Computed values

Task: estimate the PET-OMat-S (machine-learned potential) result for Ni2PtSi3 (space group P4/mmm, #123).
Answer: elastic constant C11 188.3 GPa, elastic constant C12 150.2 GPa, elastic constant C13 165.7 GPa, elastic constant C33 182.1 GPa and elastic constant C44 -59.25 GPa

Q: What does r²SCAN give for V2LuLaO8 (space group I-4m2, #119)?
A: The formation energy is -3.28 eV per atom.

Task: estimate the r2SCAN0 result for wurtzite BP (+0.5% biaxial strain in the (10-10) plane).
Answer: computed band gap 2.49 eV
When unstrained BP (phase not stated) is measured, the band gap is 2.1 eV (approximate value).

Task: estimate the r²SCAN result for InBY4Sb6 (space group Cm, #8).
Answer: volume 33.2 Å³ per atom

Task: estimate the PET-MAD-S 1.6 (machine-learned potential) result for BaNa2S2 (space group P-3m1, #164).
Answer: elastic constant C44 25.93 GPa, Poisson's ratio (Hill average) 0.245, longitudinal speed of sound in a polycrystal 4.724 km/s, transverse speed of sound in a polycrystal 2.746 km/s and elastic Debye temperature 302.9 K

Q: What does r2SCAN+SOC give for Hf2N (space group Pnnm, #58)?
A: The volume is 15.3 Å³ per atom.

Q: What does HSE06 give for CuCs3F6 (space group P-1, #2) (at 6 GPa)?
A: The lattice constant a is 6.249 Å, the lattice constant b is 6.281 Å, the lattice constant c is 6.361 Å, the density is 5.230 g/cm³, the mean distance to the nearest neighbour is 2.160 Å and the shortest distance from Cs to its first shell of neighbours is 2.689 Å.

Task: estimate the rVV10 result for AlAsSiSe (space group P3m1).
Answer: lowest optical phonon at the zone centre (negative if imaginary) 67.13 cm⁻¹

Task: estimate the r²SCAN result for NaK3Rb2O2Te (space group Pmm2, #25) (remark: without LO-TO splitting).
Answer: highest zone-center phonon 427 cm⁻¹

Task: estimate the r2SCAN+D3(BJ)-ATM result for Zn2AgCuRb2Se4 (space group C2/m, #12).
Answer: computed smallest direct gap 2.132 eV

Q: What does SCAN0 give for Al3InSc2N6 (space group P-3m1, #164) (+1.6% biaxial strain in the (0001) plane)?
A: The computed band gap is 3.41 eV.

Q: What does OFR2 give for Zn3PbTeSSe2 (space group Cm, #8)?
A: The formation energy is -0.56 eV per atom.